Calculated properties

## Ge3Ni5 (P63/mcm, No. 193), Al dopant on a Ge site (Al_Ge), substitution level 1/12
SOGGA results
DOS within ~0.4 eV of E_F: 0.421 states/eV per atom

## AuCu8Ni2, (001)-cut slab, ~11 Å thick, indexed on the ordered crystal's axes, outermost Cu replaced by Li
DFT-HSE06 results
E_vac − E_F: 3.14 eV

## AsCeNi (P-6m2, No. 187)
PBEsol+SOC results
largest atomic spin magnetic moment: 0.439 Bohr magnetons
maximum on-site orbital magnetic moment (absolute value): 0.248 Bohr magnetons

## Pd3Sc2Zr (P4/mmm, No. 123), neutral vacant Pd site (Va_Pd) (8-fold site), cell size N_atoms = 24
DFT-r2SCAN results
mean outward NN displacement Δr around the defect: -0.027 Å
largest displacement magnitude among host-lattice atoms: 0.070 Å